At the r2SCAN on HSE06 geometries level, a boron antisite on the nitrogen site in hexagonal BN (at the measured lattice, charge -1, spin 1/2, about C3v symmetry, nucleus: B with 3 N at 1.46 Å, 2.93 Å from the atom with the most spin, mean of 3 alike) shows a ¹¹B quadrupolar coupling constant CQ of 3.74 MHz and a net spin within the atom's Voronoi cell of 0.014 electrons.